Calculated properties

We ran HISS on a vacancy on the Si site near the SiO₂-on-4H-SiC(112̄0) interface (3.8 Å into the 4H-SiC from interface 1, at a site bonded to 4 C) (remark: one site in one model; the defect moves or rebonds away from this site; the same calculation in HSE06 missed its lab check) and found that its E(+2/+1) − E_V in terms of the 4H-SiC valence band edge is 1.29 eV, its E(+1/0) − E_V in terms of the 4H-SiC valence band edge is 2.35 eV and its E(0/-1) − E_V in terms of the 4H-SiC valence band edge is 2.15 eV.
When Al–F bond cleavage in Al(CH₃CH(CH₂)CH₃)2F* to give Al(CH₃CH(CH₂)CH₃)2* and F* on the Al-terminated (100) surface of NiAl is calculated with r²SCAN+rVV10//rev-vdW-DF2 (remark: this method puts whole depositions too far uphill), the reaction energy with each species adsorbed separately is 0.06 eV.
When a Na adatom on Rh(110) is calculated with DFT (PBEsol) (remark: the same calculation in r2SCAN+rVV10 missed its lab check on metal adatoms), the E_ad, free-atom reference (negative for exothermic adsorption) is -2.516 eV.
When the Ge_Si–Zr_Si complex in α-quartz SiO₂ (net spin 0 μB at charge 0 and 1 μB at charge -1) is calculated with HISS (remark: the same atoms are lower as another defect; the pair isn't bound at some charges; one vibration describes it poorly; from an extrapolated curve; such values missed their lab check), the dimensionless Huang–Rhys coupling constant S for the defect relaxing in charge state -1 from its charge 0 geometry is 140.
When the point defect V_O in cubic Sc₂O₃ (net spin 1 μB at charge +1 and 0 μB at charge 0) is calculated with r2SCAN meta-GGA, the generalised configuration coordinate offset ΔQ between the +1 and 0 charge states is 1.40 amu^½ Å and the peak atomic displacement for the +1/0 charge-state pair is 0.10 Å.
When Al on Ga's site next to Ge on Ga's site in beta-Ga2O3 (space group C2/m) (charge +1, on the Ga site with 6 O at 1.94 to 2.07 Å and the Ga site with 4 O at 1.84 to 1.87 Å, atom: Al with 6 O at 1.87 to 1.98 Å, part of the defect) is calculated with HSE06 ΔSCF on r²SCAN geometries (remark: such values missed their lab check, which had only other elements), the Al 2p core-level binding energy shift relative to substitutional Al on the Ga site in charge state 0 is 0.47 eV.
We ran HSE06 ΔSCF on r²SCAN geometries on Mg on Al's site next to S on N's site in wurtzite AlN (space group P63mc) (charge 0, atom: S with 3 Al at 2.19 Å and 1 Mg at 2.34 Å, part of the defect) (remark: such values missed their lab check, which had only other elements) and found that its S 2p core-level binding energy shift relative to substitutional S on the N site in charge state +1 is -0.79 eV.
When the Si_Al–V_Al complex in zinc-blende AlAs (in its lowest form at each charge) is calculated with r2SCAN meta-GGA (remark: the spin is unsure; not checked against measurements), the lowest principal elastic dipole moment at charge 0 (positive sign: defect expands the lattice) is -8.1 eV, the intermediate eigenvalue of the elastic dipole tensor in charge state 0 (positive for lattice expansion) is -7.9 eV and the maximum eigenvalue of the elastic dipole tensor P_ij for q = 0 (positive = expansive) is -1.8 eV.
We ran LAK on r²SCAN geometries on an O atom (bonded to 1 Ga and 3 Zn; 3.06 Å from the defect) at an O vacancy (charge +2; the missing O was bonded to 4 Zn; nearest metals Zn at 1.8 Å, Zn at 2.1 Å, Zn at 2.4 Å, Zn at 2.5 Å and Ga at 3.0 Å) in amorphous Ga-Zn oxide (Ga:Zn = 1:1) (remark: such values missed their lab check; a learned potential made the glass) and found that its ¹⁷O quadrupolar coupling constant C_Q is -3.66 MHz.
We ran r2SCAN meta-GGA on the Be_Si–Mg_Si complex in 4H-SiC (on the hexagonal site of Si and the hexagonal site of Si, net spin 1 μB at charge -1 and 0 μB at charge -2, in a metastable form at charge -2) (remark: the spin is unsure; such barriers missed their lab check, and real ones can be far lower) and found that its electron capture barrier from Marcus theory (initial charge state -1) is 2.31 eV, its hole capture barrier E_b (classical, CCD, initial charge state q = -2) is 0.94 eV and its Marcus-theory energy barrier to hole capture, initial charge -2 is 0.36 eV.
We ran ωB97M-V with measured sublimation enthalpies on the reaction Cu(acac)2(g) + 2/3 NH3(g) → Cu(s) + 2 CH3CCH(g) + 2 CH2CO(g) + 1/3 N2(g) + 2 H2O(g) (acac: acetylacetonate) (remark: this method missed its lab check) and found that its Δ_rH(298 K) is 5.48 eV.
We ran r²SCAN+rVV10 with HSE06 band edges on the point defect H_Sb in ordered AlSb₀.₇₅As₀.₂₅ (space group #215) (an ordered alloy) and found that its most positive stable charge state is 2 e.
We ran DD-PBE0 on HSE06 geometries on the C_Al–F_O complex in α-Al₂O₃ (charge +3, spin 1/2, about C1 symmetry, nucleus: Al with 6 O at 1.83 to 2.00 Å, 1.88 Å from the atom with the most spin) (remark: the isotropic part lacks core polarization) and found that its a_iso(²⁷Al) is -25.8 MHz and its ²⁷Al anisotropic hyperfine constant b (A∥ = a + 2b) is 1.11 MHz.
We ran ωB97M-V/C-PCM//B3LYP-D4 on the aqueous cleavage of the Si-O bond of Si(CH3)(OH)2-OSiH3 (a cluster model of a low-k organosilicate) by F⁻ (1 further explicit water, etchant at 1 mol/L, associative path) (remark: this method missed its lab check; with so few waters the barrier may be far off) and found that its Δ‡G at 25 °C (greatest increase from the reactants or any preceding local minimum) is 42.2 kJ mol⁻¹ and its log10 of the pseudo-first-order Eyring rate constant per bond in s⁻¹ at 25 °C and 1 mol/L etchant is 5.4.
We ran r²SCAN+rVV10 on a free-standing (101) film of 8 cation layers cut from polar orthorhombic (Pca21) HfO2 (polar axis c, with 2 × (F⁻ added on the positive face and O replaced by F on the negative face) per 36 Å² cell) (remark: not checked against measurements; it may have no barrier to the lower form; only metastable) and found that its abs. IP polar displacement, cations vs. anions, film center is 0.346 Å.
When layered hexagonal (held flat) GaN with Gd on 33.3% of the cation sites (clamped to the wurtzite phase's (0001) plane at +3% biaxial strain, one quasi-random Ga32Gd16N48 cell) is calculated with r²SCAN+rVV10, the effective coordination number (ECN) of Ga is 3.4, the d_mean(Ga), bond length is 1.952 Å, the effective coordination number (ECN) of Gd is 4.4, the d_mean(Gd), bond length is 2.277 Å, the effective coordination number (ECN) of N is 3.1 and the d_mean(N), bond length is 2.003 Å.
When the reaction 1/2 F2(g) → F(surface) on Au(100) surface carrying 23.8 adsorbed fluorine atoms per nm², with no termination before adsorption (1.34 nm² cell) is calculated with RPBE//r²SCAN+rVV10 (remark: r2SCAN+rVV10 missed its lab check; a rebuilt layer, which a real surface needn't reach), the integral reaction energy at this coverage, averaged from zero coverage is -1.35 eV and the coverage-averaged reaction energy, 17.8 nm⁻² → this coverage is -1.34 eV.
When gaseous Rh(C5Me5)(cod) (name: (1,5-cyclooctadiene)(pentamethylcyclopentadienyl)rhodium) is calculated with G0W0@ωB97X-D3(BJ)//ωB97X-D3(BJ) (remark: not checked against measurements), the vertical ionization energy from occupied level 31 (counted from the HOMO, degenerate levels as one) is 23.7 eV, the vertical ionization energy from occupied level 32 (counted from the HOMO, degenerate levels as one) is 24.1 eV, the vertical ionization energy from occupied level 33 (counted from the HOMO, degenerate levels as one) is 25.3 eV and the vertical ionization energy from occupied level 34 (counted from the HOMO, degenerate levels as one) is 26.7 eV.
When P-4m2 InAlP₂ doped with 1.4×10²¹ cm⁻³ C (12.5% of the Al sites) (ordered alloy, periodic array of neutral dopants, at the undoped r2SCAN lattice, site symmetry m, no spin-orbit coupling) is calculated with LAK on r²SCAN geometries (remark: not checked against measurements; another form is close in energy, and other methods may prefer it), the E_c(0.21 of Γ→Z) − E_CBM in the undoped host is 0.137 eV, the change on doping of the conduction-band valley energy at 0.21 from Γ to Z relative to E_C is -0.035 eV and the energy of the R-point conduction-band valley above the conduction-band minimum (undoped host) is 0.324 eV.
When the point defect S_P in ordered In₀.₂₅Al₀.₇₅P (space group #215) (an ordered alloy) is calculated with DD-RSH-CAM (remark: this method missed its lab check), the most positive stable charge state is 1 e and the lower limit of the stable charge states is 0.00 e.
When the etch step (*Si)3SiI + HI(g) → (*Si)2SiI2 + *SiH (HI breaking the Si-Si back bond) on hydrogen-terminated silicon (111) with one Si-H bond per top-layer atom (1.15 nm² cell) is calculated with r²SCAN+rVV10 (remark: its k-points omit Γ, so the gap may be too wide), the slab valence band maximum (VBM) including surface states, relative to vacuum, before reaction is -5.22 eV and the energy of the lowest unoccupied state of the initial slab, referenced to vacuum is -3.80 eV.
We ran DFT (PBEsol) on ZnO (wurtzite), Mn content 4.17% of cation sites (stress-free, one quasi-random Zn46Mn2O48 cell, lowest unconstrained path found for polarization reversal in 48 formula units) (remark: not checked against measurements) and found that its polarisation switching barrier is 57.1 meV per formula unit.
When interstitial H next to interstitial H in β-Si3N4 (space group P63/m) (net spin 0 μB at charge +2 and 1 μB at charge +1) is calculated with r2SCAN meta-GGA (remark: one charge is never the lowest (negative U); the pair isn't bound at some charges; one vibration describes it poorly; such barriers missed their lab check, and real ones can be far lower), the hole capture barrier E_b (classical, CCD, initial charge state q = +1) is 0.18 eV.
We ran rev-vdW-DF2 on NiCp adsorbed on Si-terminated NiSi2(111) precovered with 15.6 Ni per nm² (1.15 nm² cell) (remark: this method missed its lab check on clean surfaces) and found that its formation energy relative to Ni(s), CH₄(g) and H₂(g) is 4.69 eV.
When brittle cleavage parallel to the (100) crystallographic plane of TaN (space group #225) (with a stepped cut in a cell of 3.11 × 6.22 Å) is calculated with RPBE on rescaled r²SCAN geometries (remark: not checked against measurements; may be of another magnetic state; in r2SCAN the structure is unstable, or nearly so, even before it's strained; may depend on the slab's thickness; the clean faces are a reconstruction, which may need heat to form; the slab has begun to turn into another phase), the relaxed work of separation W_sep for the lowest-energy structure found with r2SCAN (both surfaces combined) is 0.384 J/m2.
When cleavage on the (110) plane of CoAl (space group Pm-3m) (cut between atomic planes 1.99 Å apart, with Co and Al outermost on both sides) is calculated with r2SCAN meta-GGA (remark: not checked against measurements), the relaxed work of separation W_sep in the 1×1 surface cell (both surfaces combined) is 4.86 J/m2.
When surface-bound atomic oxygen on ruthenium (101̄1) (the most weakly bound atom of an adsorbed layer of 15.1 O atoms/nm² (10 per cell), with the others left on the surface, most stable site) is calculated with rev-vdW-DF2, the magnitude of the largest host-atom displacement from all O in the simulation cell is 0.23 Å and the host-lattice strain energy per cell due to all O atoms is 1.19 eV.
We ran RPBE//r²SCAN+rVV10 on the reaction Ga(CH3)3(g) → Ga(CH3)2* + CH3* (dissociative adsorption; Ga(CH3)2 goes to the P atom and CH3 to the Ga atom) at two bonded surface atoms (bare Ga and bare P) on In₀.₅Ga₀.₅P(110) clean surface (1.36 nm² cell) (remark: not checked against measurements; one random arrangement of the alloy) and found that its adsorption energy before reaction (negative if bound) is 0.05 eV.
When a Ga atom (bonded to 4 O at 1.83 to 1.91 Å) in Ga-Zn-O in the amorphous phase (Ga:Zn at. ratio 2:1) (defect-free, quenched sample 4) is calculated with HSE06 on r²SCAN geometries (remark: such values missed their lab check; a learned potential made the glass), the nuclear quadrupole coupling constant C_Q of ⁷¹Ga is 18.4 MHz.
We ran LAK on r²SCAN+rVV10 geometries on 2H-MoS₂ (P63/mmc) substitutionally doped with chlorine to 5.8×10²⁰ cm⁻³ (1.56% of the sulfur sites) (bulk layered crystal, periodic array of neutral dopants, at the undoped r2SCAN+rVV10 lattice, site symmetry m, no spin-orbit coupling) (remark: not checked against measurements; another form is close in energy, and other methods may prefer it; one dopant per cell can't show mixed charge states) and found that its number of mobile carriers per dopant in the bands of the host is 0.00.
When the point defect Ta_Al in OsAl (space group #221) is calculated with PBEsol on r²SCAN geometries (remark: not checked against measurements), the defect formation energy of dissolved Ta, chemical potentials fixed by bulk Ta and bulk Al is -0.63 eV.
We ran r2SCAN meta-GGA on InP (space group P63mc) (wurtzite structure, in shear on (0001) along [1-100], other stresses relaxed) (remark: not checked against measurements) and found that its shear strain (engineering) at peak stress is 31.5 %.